Computed values

- Ti3B6H [R3, no. 146]: r2SCAN meta-GGA mass density 4.42 g/cm³, cohesive energy Ec 6.18 eV per atom, DOS at EF 0.237 per eV per atom
- LiBiS2 [I4_1/amd, no. 141]: r²SCAN+rVV10 mass density 5.46 g/cm³, ΔE vs. competing phases 13 meV per atom, cohesive energy Ec 3.42 eV per atom
- Bi2HgS4 [C2/m, no. 12]: r2SCAN meta-GGA mass density 5.96 g/cm³, ΔE vs. competing phases 31 meV per atom, cohesive energy Ec 2.75 eV per atom; vs measured: Bi2HgS4 (grumiplucite, C2/m): density = 7.02 g/cm³ (calculated from X-ray cell)
- Lu2OsIr [Fm-3m, no. 225]: r2SCAN meta-GGA mass density 16.54 g/cm³, ΔE vs. competing phases 109 meV per atom, cohesive energy Ec 6.61 eV per atom, DOS at EF 0.43 per eV per atom
- La3GdO6 [Pm, no. 6]: r2SCAN meta-GGA mass density 7.00 g/cm³, ΔE vs. competing phases 17 meV per atom, cohesive energy Ec 6.96 eV per atom
- K4Na6Ba2O7 [P-3m1, no. 164]: r2SCAN meta-GGA mass density 3.31 g/cm³, ΔE vs. competing phases 29 meV per atom, cohesive energy Ec 3.34 eV per atom
- Sr3Pd2As2 [C2/m, no. 12]: r2SCAN meta-GGA mass density 4.85 g/cm³, cohesive energy Ec 3.62 eV per atom, DOS at EF 0.27 per eV per atom
- Li2PdF4 [I4/m, no. 87]: r²SCAN+rVV10 mass density 3.76 g/cm³, ΔE vs. competing phases 85 meV per atom, cohesive energy Ec 3.96 eV per atom
- CsRbZnO2 [Ima2, no. 46]: r2SCAN meta-GGA mass density 5.06 g/cm³, cohesive energy Ec 3.13 eV per atom
- Th2(CN2)N2 [P-3m1, no. 164]: r2SCAN meta-GGA mass density 7.70 g/cm³, cohesive energy Ec 6.99 eV per atom
- BaAlAc3Te3 [Pm-3m, no. 221]: r²SCAN+rVV10 mass density 6.60 g/cm³, ΔE vs. competing phases 24 meV per atom, cohesive energy Ec 4.61 eV per atom, DOS at EF 0.28 per eV per atom
- RhPt4SnP [P4/mmm, no. 123]: r2SCAN meta-GGA mass density 15.74 g/cm³, cohesive energy Ec 5.43 eV per atom, DOS at EF 0.134 per eV per atom
- Zr2Pb [I4/mmm]: r2SCAN meta-GGA mass density 9.16 g/cm³, ΔE vs. competing phases 23 meV per atom, cohesive energy Ec 5.04 eV per atom, DOS at EF 0.77 per eV per atom
- Ni2Pd2Bi3Sb [P-6m2]: r2SCAN meta-GGA mass density 10.96 g/cm³, ΔE vs. competing phases 36 meV per atom, cohesive energy Ec 3.55 eV per atom, DOS at EF 0.51 per eV per atom
- Pd2SBr2 [I4_1/amd, no. 141]: DFT (PBEsol) mass density 4.68 g/cm³
- ZrTiO4 [I-4m2]: r2SCAN meta-GGA mass density 4.37 g/cm³, cohesive energy Ec 7.10 eV per atom; vs measured: ZrTiO4 (orthorhombic, Pbcn): density = 5.15 g/cm³ (theoretical density from unit cell)
- Pt2GeSb [Pmmn]: r2SCAN meta-GGA mass density 12.76 g/cm³, ΔE vs. competing phases 58 meV per atom, cohesive energy Ec 4.86 eV per atom, DOS at EF 0.46 per eV per atom
- CaPdH [Cmcm]: r2SCAN meta-GGA mass density 5.14 g/cm³, ΔE vs. competing phases 108 meV per atom, cohesive energy Ec 3.43 eV per atom, DOS at EF 0.30 per eV per atom
- NbRh [Pmma, no. 51]: r²SCAN+rVV10 mass density 10.43 g/cm³, ΔE vs. competing phases 26 meV per atom, cohesive energy Ec 6.72 eV per atom, DOS at EF 0.93 per eV per atom
- Cs2B9C2N7 [Amm2]: r2SCAN meta-GGA mass density 2.62 g/cm³, ΔE vs. competing phases -1 meV per atom, cohesive energy Ec 6.35 eV per atom
- Sc3AlO6 [R-3, no. 148]: r2SCAN meta-GGA mass density 3.90 g/cm³, ΔE vs. competing phases -1 meV per atom, cohesive energy Ec 6.99 eV per atom
- SrLa2Rh3Si3 [Pmmn]: r²SCAN+rVV10 mass density 6.65 g/cm³, cohesive energy Ec 5.63 eV per atom, DOS at EF 0.374 per eV per atom
- LiRh [P-6m2, no. 187]: r2SCAN meta-GGA mass density 6.93 g/cm³, ΔE vs. competing phases -27 meV per atom, cohesive energy Ec 3.67 eV per atom, DOS at EF 0.38 per eV per atom
- LuAgTe2 [P-42_1m, no. 113]: r²SCAN+rVV10 mass density 7.91 g/cm³, ΔE vs. competing phases 4 meV per atom, cohesive energy Ec 4.16 eV per atom; vs measured: LuAgTe2 (trigonal, CuScS2 type, P3m1): density = 8.06 g/cm³ (X-ray)